Computed values

- Heusler Ru2SnTi (Fm-3m, #225), electron trapped by its own lattice distortion: r2SCAN meta-GGA (remark: no self-trapped carrier was found) self-trapping energy EST 0.00 eV
- C6H4N4O3Zn (P21/c), self-trapped hole: r2SCAN+rVV10 self-trapping energy EST 0.55 eV, level energy relative to the VBM (E − E_VBM) 1.90 eV, distortion energy E_dist 1.35 eV
- C12H16CaK2N12O16 (C2/m, #12), self-trapped hole (STH): r2SCAN+rVV10 self-trapping energy EST 0.64 eV, level energy relative to the VBM (E − E_VBM) 1.62 eV, distortion energy E_dist 0.98 eV, activation energy for hopping 0.19 eV
- Mo2O9Zn3 (P2_1/m, #11), electron trapped by its own lattice distortion: r2SCAN meta-GGA self-trapping energy EST 0.79 eV, depth of the level below the bottom of the conduction band 1.78 eV, distortion energy E_dist 0.99 eV, activation energy for hopping 0.29 eV
- filled skutterudite CeFe4P12 (Im-3, #204), electron trapped by its own lattice distortion: r2SCAN meta-GGA (remark: no self-trapped carrier was found) self-trapping energy EST 0.00 eV
- double perovskite MgO6Sr2U, self-trapped hole (STH): r2SCAN meta-GGA self-trapping energy EST 0.44 eV, level energy relative to the VBM (E − E_VBM) 1.09 eV, distortion energy E_dist 0.65 eV
- AgIrO8S2 (C2/m, #12), self-trapped hole (STH): r2SCAN meta-GGA self-trapping energy EST 0.31 eV, level energy relative to the VBM (E − E_VBM) 0.87 eV, distortion energy E_dist 0.56 eV, activation energy for hopping 0.08 eV
- BaN10Si7 (Pc, #7), electron trapped by its own lattice distortion: r2SCAN meta-GGA (remark: the carrier may be free) self-trapping energy EST 0.46 eV, depth of the level below the bottom of the conduction band 2.36 eV, distortion energy E_dist 1.90 eV
- ordered Hf0.875Ti0.125O2 (P1, #1), electron trapped by its own lattice distortion: r2SCAN meta-GGA self-trapping energy EST 0.85 eV, depth of the level below the bottom of the conduction band 1.71 eV, distortion energy E_dist 0.86 eV
- HfNb3O6 (R-3, #148), electron trapped by its own lattice distortion: r2SCAN meta-GGA (remark: the carrier may be free) self-trapping energy EST 0.27 eV, depth of the level below the bottom of the conduction band 0.60 eV, distortion energy E_dist 0.33 eV
- LaNbO4 (I41/a), self-trapped electron: r2SCAN meta-GGA self-trapping energy EST 0.74 eV, depth of the level below the bottom of the conduction band 1.70 eV, distortion energy E_dist 0.96 eV, activation energy for hopping 0.30 eV
- La2MoO6 (I4_1/acd, #142), electron trapped by its own lattice distortion: r2SCAN meta-GGA self-trapping energy EST 0.80 eV, depth of the level below the bottom of the conduction band 1.71 eV, distortion energy E_dist 0.91 eV, activation energy for hopping 0.31 eV
- ordered Hg0.75Cd0.25S (I-42m, #121), self-trapped hole (STH): r2SCAN+rVV10 (remark: no self-trapped carrier was found) self-trapping energy EST 0.00 eV
- B6O (R-3m, #166), electron trapped by its own lattice distortion: r2SCAN meta-GGA (remark: no self-trapped carrier was found) self-trapping energy EST 0.00 eV
- Zn2VN3 (Cmc21), self-trapped hole: r2SCAN meta-GGA (remark: no self-trapped carrier was found) self-trapping energy EST 0.00 eV
- alpha-AgSbS2 (C2/c), self-trapped hole: r2SCAN meta-GGA (remark: no self-trapped carrier was found) self-trapping energy EST 0.00 eV